crystal	space group	case	theory	remark	highest-frequency Γ mode without LO–TO splitting [cm-1]
Sn$_4$PbSe$_5$	I4/m, #87	at 2 GPa	DFT-PBEsol	without LO-TO splitting	137
Au$_7$Sn	Fm-3m, #225	-	DFT-PBEsol	without LO-TO splitting	146